DFT results

When AlMe3 adsorbed on bare Ge(111), with adatoms and rest atoms (2×2) (coverage 0.60 per nm², intact) is calculated with r2SCAN+rVV10 (remark: at best metastable, as a reacted form is lower in r2SCAN+rVV10), the d_min(Al_ads-Ge_surf) is 2.66 Å and the largest change in Al-C bond length on adsorption is 0.030 Å.